DFT results

HSE06 gives V4O3F9 (space group P1) a theoretical band gap of 2.29 eV.
HSE06 predicts that FeGa₂P₃O₁₂ (space group C2, #5) has a theoretical band gap of 4.52 eV.